{"compound": "gaseous FeF2", "system": "name: iron difluoride", "method": "ωB97M-V without VV10//ωB97X-D3(BJ)", "remark": "not checked against measurements", "static isotropic electronic polarizability α_iso [Å^3]": 3.43}
{"compound": "S substituting for Al at the Σ3 (112)[11̄0] symmetric tilt grain boundary in RhAl with the CsCl structure", "system": "replacing the most tightly squeezed aluminum atom, one solute atom for every 0.87 nm²", "method": "DFT (r2SCAN)", "remark": "not checked against measurements", "segregation energy relative to a substitutional site in bulk RhAl (negative = favorable segregation) [eV]": -0.61}
{"compound": "non-crystalline InGaZnO₄", "system": "In atom (neighbours O at 2.06, 2.13, 2.13, 2.24 and 2.33 Å; nearest metal In at 3.22 Å; 2.09 Å from the defect) at an O vacancy (charge +1; the missing O was bonded to 2 In, 1 Ga and 1 Zn; nearest metals In at 1.8 Å, In at 2.1 Å, Ga at 2.1 Å, Zn at 2.7 Å and In at 3.1 Å)", "method": "DFT (r2SCAN)", "remark": "a learned potential made the glass", "Ns↑ − Ns↓ in the atom's PAW sphere [electrons]": 0.041, "p-projected spin density integrated over the atomic PAW sphere [electrons]": 0.029, "on-site d spin population (PAW sphere) [electrons]": 0.011}
{"compound": "alpha-quartz SiO₂", "system": "P replacing Si paired with an O monovacancy, μ_tot(q = +1) = 0 μB, μ_tot(q = 0) = 1 μB, q = 0 in a metastable atomic configuration", "method": "HISS", "remark": "the carrier changes its orbital on the way; from an extrapolated curve; such barriers missed their lab check, and real ones can be far lower", "height of the crossing point above the initial-state minimum in the configuration coordinate diagram, electron capture at q = +1 [eV]": 0.00}
{"compound": "3C-SiC", "space_group": "F4̄3m, no. 216", "system": "Pt replacing C, defects of charge +2, ignoring scattering from mobile carriers", "method": "r²SCAN + T-matrix and Boltzmann transport", "remark": "this method missed its lab check on dopants that give free carriers; the defect's scattering is probably a little low; rough, as it's largely extrapolated to long waves", "κL at room temperature with 1 × 10²¹ defects/cm³ [W/m-K]": 41.1}
{"compound": "gas-phase fragmentation of Si₂H₆ into two identical SiH₃ units", "method": "B2GP-PLYP-D3(BJ)//ωB97X-D3(BJ)", "remark": "not checked against measurements", "energy required to break the bond at T = 0 K [eV]": 3.20}
{"compound": "tetragonal rutile SnO₂", "system": "N replacing O, charge-state-specific ground-state geometry", "method": "hybrid DFT (HSE06)", "remark": "the supercell may bias an open shell's anisotropy; not checked against measurements", "strain derivative of the formation energy in charge state 0 under tensile biaxial strain in the (001) plane [meV/%]": -47, "formation energy change per unit tensile strain under [100] uniaxial stress, defect charge 0 [meV/%]": -10}
{"compound": "cubic Y₂O₃", "system": "Ru interstitial", "method": "DD-RSH-CAM", "nearest-neighbour distance dNN of Ru (neighbour: O), charge 0 [angstrom]": 2.39, "nearest-neighbour distance dNN of Ru (neighbour: O), charge -2 [angstrom]": 2.02}